{"compound": "intermetallic Pt₁₁In₅", "space_group": "P2/m, No. 10", "system": "neutral platinum-on-indium antisite defect (next to 12 Pt), supercell size: 32 atoms", "method": "WC", "DOS near EF (about ±0.4 eV) [states/eV per atom]": 0.618}
{"compound": "cadmoselite (CdSe)", "method": "DD-RSH-CAM", "computed widest gap in the density of states around EF [eV]": 2.058, "computed energy separation between the highest filled and lowest empty states [eV]": 2.058, "observed": "band gap 1.74 eV (α, 298 K)"}